crystal	system	theory	remark	result
bare β-Si3N4(0001)	N atom (bonded to 2 C and Si) of intact adsorbed SiH3(NiPr2), coverage 0.67 per nm²	r²SCAN ΔSCF on r²SCAN+rVV10 geometries	its lab check passed, but had no case like this; the surface is metastable, as it has a lower form; at best metastable, as a reacted form is lower	core-level N 1s binding energy (from the vacuum level of the adsorbate-free surface, calibrated to one measured line) 404.84 eV; core-level N 1s binding-energy shift (relative to the substrate's own line) 2.21 eV; initial-state part of the N 1s shift (relative to the substrate's own line) 1.85 eV; final-state (screening) part of the N 1s shift (relative to the substrate's own line) 0.36 eV
bare (10-10) face of AlN	surface N atom (bonded to 3 Al, and to Al of the adsorbate; level with the adsorbate-free surface's top heavy atom) beside intact adsorbed AlEt3, coverage 1.08 per nm²	r²SCAN ΔSCF on r²SCAN+rVV10 geometries	its lab check passed, but had no case like this; partly dissociated, with a bond stretched by over 18%; at best metastable, as a reacted form is lower	core-level N 1s binding energy (from the vacuum level of the adsorbate-free surface, calibrated to one measured line) 401.13 eV; core-level N 1s binding-energy shift (relative to the substrate's own line) 0.02 eV; initial-state part of the N 1s shift (relative to the substrate's own line) -0.10 eV; final-state (screening) part of the N 1s shift (relative to the substrate's own line) 0.12 eV
clean cubic TaN(100) in a distorted geometry	surface N atom (bonded to 4 Ta, and to C of the adsorbate; 0.3 Å above the adsorbate-free surface's top heavy atom) beside intact adsorbed EtCOOH, coverage 0.65 per nm²	r²SCAN ΔSCF on r²SCAN+rVV10 geometries	its lab check passed, but had no case like this; the thin slab distorts; the surface is metastable, as it has a lower form; the slab is probably too thin, so it may be 0.4 eV off; at best metastable, as a reacted form is lower	core-level N 1s binding energy (from the Fermi level, calibrated to one measured line) 398.52 eV; core-level N 1s binding-energy shift (relative to the substrate's own line) 0.09 eV; initial-state part of the N 1s shift (relative to the substrate's own line) -0.31 eV; final-state (screening) part of the N 1s shift (relative to the substrate's own line) 0.40 eV
hydroxylated (-111) surface of monoclinic ZrO2 with 4.5 bridging OH groups per nm²	N atom (bonded to 2 C and Si) of intact adsorbed SiH(NMe2)3, coverage 0.75 per nm²	HSE06 ΔSCF on r²SCAN+rVV10 geometries	its lab check passed, but had no case like this; a bond of the surface opens	core-level N 1s binding energy (from the vacuum level of the adsorbate-free surface, calibrated to one measured line) 403.87 eV
hydroxylated monoclinic HfO2(001), with 7.6 bridging OH per nm²	N atom (bonded to 3 H, and to Hf of the surface; donating an H bond to O) of intact adsorbed NH3, coverage 0.95 per nm²	r²SCAN ΔSCF on r²SCAN+rVV10 geometries	its lab check passed, but had no case like this	core-level N 1s binding energy (from the vacuum level of the adsorbate-free surface, calibrated to one measured line) 405.26 eV
hydroxylated hexagonal La2O3(0001), with 10.0 OH per nm²	N atom (in C6H19N3OTa; bonded to 2 C and Ta; accepting an H bond from O; one of 2 alike) of the adsorbed product of the step O-Ta(NMe2)4* + H2O → O-Ta(NMe2)3(OH)* + HNMe2 (earlier: Ta(NMe2)5 binds at O-H and loses NMe2 as HNMe2), coverage 0.83 per nm²	PBEsol ΔSCF on r²SCAN+rVV10 geometries	its lab check passed, but had no case like this; one of several forms of this termination; the surface is metastable, as it has a lower form; the product may have lower forms; a little less sure, as it converged slowly	core-level N 1s binding energy (from the vacuum level of the adsorbate-free surface, calibrated to one measured line) 401.53 eV
(101) face of alpha-cristobalite SiO2 with 2.4 O-bound trimethylsilyl groups and 2.4 OH groups per square nanometre	N atom (in a molecule with no bond to the surface; bonded to 2 C and W; one of 2 alike) of intact adsorbed W(NtBu)2(NMe2)2, coverage 0.61 per nm²	PBEsol ΔSCF on r²SCAN+rVV10 geometries	its lab check passed, but had no case like this; one of several forms of this termination	core-level N 1s binding energy (from the vacuum level of the adsorbate-free surface, calibrated to one measured line) 402.61 eV
bare W(110) slab	N atom (bonded to 2 H and C, and to W of the surface) of intact adsorbed BuNH2, coverage 0.88 per nm²	r²SCAN ΔSCF on r²SCAN+rVV10 geometries	its lab check passed, but had no case like this	core-level N 1s binding energy (from the Fermi level, calibrated to one measured line) 400.00 eV
NH/TiN(111) (1 ML, bulk-continuation N sites)	surface N atom (bonded to 3 Ti, and to Zr of the adsorbate; level with the adsorbate-free surface's top heavy atom) beside the adsorbed product of the step N-H* + Zr(NMe2)4 → N-Zr(NMe2)3* + HNMe2, coverage 1.08 per nm²	PBEsol ΔSCF on r²SCAN+rVV10 geometries	its lab check passed, but had no case like this; an idealized termination; the product may have lower forms	core-level N 1s binding energy (from the Fermi level, calibrated to one measured line) 396.11 eV; core-level N 1s binding-energy shift (relative to the substrate's own line) -1.33 eV
bare Ru(0001) slab	N atom (bonded to C and Ta, and to Ru of the surface) of intact adsorbed Ta(NtBu)(NEt2)3, coverage 0.63 per nm²	PBEsol ΔSCF on r²SCAN+rVV10 geometries	its lab check passed, but had no case like this	core-level N 1s binding energy (from the Fermi level, calibrated to one measured line) 396.98 eV
bare (10-10) face of GaN	surface N atom (bonded to H and 3 Ga; level with the adsorbate-free surface's top heavy atom) beside the adsorbed product of the step N2H4 → NHNH2* + H* (N2H4 dissociates at a bond to H), coverage 1.01 per nm²	HSE06 ΔSCF on r²SCAN+rVV10 geometries	its lab check passed, but had no case like this; the product may have lower forms	core-level N 1s binding energy (from the vacuum level of the adsorbate-free surface, calibrated to one measured line) 402.69 eV; core-level N 1s binding-energy shift (relative to the substrate's own line) 0.90 eV